First-principles data

* tetragonal Ge1 Mn1 Te2 (space group I41/amd): r²SCAN+rVV10 crystal density 6.30 g/cm^3, decomposition energy ΔEd (compound minus competing phases) 50 meV atom⁻¹, cohesive energy of the solid 3.40 eV/atom
* Ti2Ni-type Hf2Rh: r²SCAN crystal density 13.12 g/cm^3, decomposition energy ΔEd (compound minus competing phases) -6 meV atom⁻¹, cohesive energy of the solid 6.69 eV/atom, density of states at the Fermi level 0.81 per eV per atom